## hexagonal Li$_{6}$PBi (space group #187)
PET-OMAD-S (machine-learned potential) results
lowest zone-center optical phonon frequency (negative if imaginary): 77.00 1/cm

## BAlSb2 (space group P3m1)
DFT-LDA results
lowest zone-center optical phonon frequency (negative if imaginary): 50.60 1/cm

## tetragonal SnSi$_{3}$ (space group #115), +0.75% uniaxial strain along [110]
revPBE results
lowest zone-center optical phonon frequency (negative if imaginary): 101.5 1/cm

## orthorhombic NbPb$_{2}$ScO$_{6}$ (space group #25)
SevenNet-l3i5 (machine-learned potential) results
lowest zone-center optical phonon frequency (negative if imaginary): -76.46 1/cm